Calculated properties

- orthorhombic Ag3AuZn3 intermetallic [Cmmm, #65]: DFT (r2SCAN) reflectance (450 nm) 79 %, reflectance (550 nm) 77 %, reflectance (633 nm) 81 %, reflectance (650 nm) 83 %
- tetragonal Y2In9Sn intermetallic [P4/mmm, #123]: DFT (r2SCAN) reflectance (450 nm) 73 %, reflectance (550 nm) 80 %, reflectance (633 nm) 80 %, reflectance (650 nm) 80 %